DFT results

r2SCAN meta-GGA run on W4Ni4BeB3 (Pm) finished: density = 13.47 g/cm³, energy above competing phases = 40 meV/atom, cohesive energy = 6.40 eV/atom, states at Fermi level = 0.45 per eV per atom
r2SCAN meta-GGA run on Li2MgGa (R-3m) finished: volume = 17.4 Å³ per atom
HSE06 hybrid DFT run on Hf3TiO2N4 (Ibca) finished: computed least direct gap = 2.76 eV, computed band gap with spin-orbit coupling = 2.66 eV, density = 9.23 g/cm³, energy above competing phases = 98 meV/atom
r²SCAN+U run on PbCu2Ge2O7 (Cmcm) finished: density = 5.62 g/cm³, energy above competing phases = 10 meV/atom